First-principles data

At the r²SCAN level, La₂Pd₆Si (space group No. 166) shows a density of 9.33 g/cm³, an energy above competing phases of -5 meV/atom, a cohesive energy of 5.02 eV/atom and a states at Fermi level of 0.39 per eV per atom.
According to HSE06, NaBa₂AlO₄ (space group No. 198) has a magnetic moment of 0.00 μB/atom.